[LAK on r²SCAN geometries] amorphous InGaZnO4 (cooled at 270 K/ps), Zn atom (bonded to 4 O; 3.63 Å from the defect) at an O vacancy holding one H (charge -1; as H on metal; the missing O was bonded to 1 In, 1 Ga and 2 Zn; nearest metals Ga at 1.9 Å, In at 2.2 Å, Zn at 2.2 Å, Zn at 2.7 Å and Zn at 3.6 Å) (remark: such values missed their lab check; a learned potential made the glass; it may ionize in a larger cell; metals trap two of the electrons, and in HSE06 such forms are almost never as stable as charge +1; the sign means little, as η is near 1): QCC C_Q for Zn-67 = 16.0 MHz